1. a-HfO2 (6.7 OH/nm²), surface Hf atom (bonded to 6 O, and to N of the adsorbate; 1.4 Å below the adsorbate-free surface's top heavy atom) beside intact adsorbed Zr(NMe2)4, coverage 0.84 per nm²: PBEsol ΔSCF on r2SCAN+rVV10 geometries (remark: its lab check passed, but had no case like this; one small patch, and a learned potential made the glass; at best metastable, as a reacted form is lower; a bond of the surface opens; less sure for a transition metal in a compound) XPS chemical shift of Hf 4f7/2 from the substrate component 0.47 eV
2. NH2-functionalized α-cristobalite SiO2(101) (4.9 groups/nm²), Hf atom (in C9H24HfN3; bonded to 3 N, and to 2 N of the surface) of the adsorbed product of the step N-H* + Hf(NEtMe)4 → N-Hf(NEtMe)3* + HNEtMe, coverage 0.61 per nm²: HSE06 ΔSCF on r2SCAN+rVV10 geometries (remark: not checked against measurements; one of several forms of this termination; the surface is metastable, as it has a lower form; the product may have lower forms; less sure for a transition metal in a compound) Hf 4f7/2 BE shift (ref. Hf bound to 4 N in gaseous TEMAH) -0.51 eV